Calculated properties

vdW-DF-cx run on rhombohedral Nb₈CuNi₃Pt₁₂ (R-3m) finished: calculated bandgap energy = 0.00 eV
PBEsol run on monoclinic Ba₂SiO₄ (P2₁/m), (100) biaxial strain, ε = -2.4% finished: calculated bandgap energy = 4.67 eV